DFT results

- tetragonal Al4Au3CuY2 (P-4m2): r2SCAN ε″ (interband, 3 eV) 8.3, ε″ (interband, 5 eV) 7.4
- tetragonal Pd5ScY4 (P4/mmm): r2SCAN ε″ (interband, 3 eV) 4.8, ε″ (interband, 5 eV) 9.7
- orthorhombic Ir3Sr2As4 (Fmmm): r2SCAN ε″ (interband, 3 eV) 19, ε″ (interband, 5 eV) 7.9
- hexagonal Ti4BiN2S (P-6m2): r2SCAN ε″ (interband, 0.5 eV) 30, ε″ (interband, 0.75 eV) 47, ε″ (interband, 1 eV) 47, ε″ (interband, 1.25 eV) 37, ε″ (interband, 1.5 eV) 25, ε″ (interband, 2 eV) 18